{"compound": "reaction Pt(MeCp)(CH3)3* + H* → Pt(MeCp)(CH3)2* + CH4* on Pt(111)", "method": "rev-vdW-DF2", "transition-state Pt–C bond length for the bond being broken [angstrom]": 2.38, "transition-state C–H distance for the bond being formed [angstrom]": 1.54, "transition-state imaginary-mode wavenumber with immobile slab atoms, sign dropped [1/cm]": 743, "net atomic Bader charges summed over the adsorbate in the transition state [e]": 0.39, "zero-point energy contribution to the forward activation barrier [eV]": -0.06}